Task: estimate the r²SCAN+rVV10 result for a shorted capacitor of wurtzite Al0.67Sc0.33N (0001) on Pt(111) and under Nb-ended NbN(111) (8 cation planes thick, ordered alloy with zigzag chains of the rarer cation, fcc Pt and rock-salt NbN strained to fit the film, abrupt single-domain model) (remark: not checked against measurements).
Answer: lower principal strain of the bottom electrode to fit the film (positive if tensile) 1.3 %, higher principal strain of the bottom electrode to fit the film (positive if tensile) 1.8 %, lower principal strain of the top electrode to fit the film (positive if tensile) 4.5 % and higher principal strain of the top electrode to fit the film (positive if tensile) 5.0 %